DFT results

## As3 B2 Ga1 (P3m1)
MACE-MPA-0 (machine-learned potential) results
mean atomic volume: 16.7 A^3/atom

## ordered In0.8Ga0.2P0.8As0.2 (Imm2)
SOGGA results
mean atomic volume: 24.5 A^3/atom